First-principles data

According to GW (G0W0 from r2SCAN), Na2HgSe2 (Ibam) has a calculated VBM–CBM gap of 2.1 eV.
According to DFT-PBEsol, Li3Ru2CuSi2 (R-3m) has a V/N of 13 Å³/atom.